First-principles data

Task: estimate the PBEsol on r2SCAN+rVV10 geometries result for a shorted capacitor of wurtzite Al0.67Sc0.33N (0001) between Pt(111) electrodes (8 cation planes thick, ordered alloy with zigzag chains of the rarer cation, fcc Pt strained to fit the film, abrupt single-domain model, polarized from bottom to top, with one added N atom in the layer of cation plane 3 from the bottom, one per 55 Å², neutral cell) (remark: not checked against measurements).
Answer: formation energy of the added N, relative to N2 at 0 K, uncorrected 2.77 eV